W4Re3 (I4mm), Ta substituting for W (site 2 of 4), 5% Ta by DFT-LDA -> electronic density of states near the Fermi level (within about 0.4 eV) 0.732 states/eV per atom
ZrBr₃ (P6₃/mcm, no. 193) by DFT-LDA (remark: doubtful) -> electronic density of states near the Fermi level (within about 0.4 eV) 0.343 states/eV per atom
MnFe₃Ni₂ (P4/mmm, no. 123), copper-for-nickel substitution, 25% Cu by GGA-PBEsol (remark: doubtful) -> electronic density of states near the Fermi level (within about 0.4 eV) 1.053 states/eV per atom, spin polarization near E_F -13.86 %, total spin magnetic moment of the cell 11.92 μ_B, maximum site-projected spin moment 2.495 μ_B
HfZrNbN3 (C2), O substituting for N (site 1 of 3), 1 in 15 by GGA-PBEsol -> electronic density of states near the Fermi level (within about 0.4 eV) 0.327 states/eV per atom